First-principles data

formula & symmetry & theory & result & lab value \\
\hline
ScSnO2 & R-3m & r2SCAN & D$_{calc}$ 5.46 g/cm3; energy relative to the most stable decomposition products 124 meV atom⁻¹; cohesive energy of the solid 5.88 eV/atom; DOS at E$_F$ 0.10 per eV per atom & - \\
K$_3$NbTeS$_3$ & Pnma, #62 & HSE06 & calculated E$_{gap}$ 2.90 eV & - \\
Cu$_2$S & P2$_1$, #4 & HSE06 & calculated lowest direct bandgap 1.70 eV & Cu2S (γ): smallest direct gap = 1.83 eV (film, 300 K, transmission and reflection) \\
AgCu$_2$O$_4$ & C2/m, #12 & r2SCANh & magnetic moment 0.00 μB/atom & - \\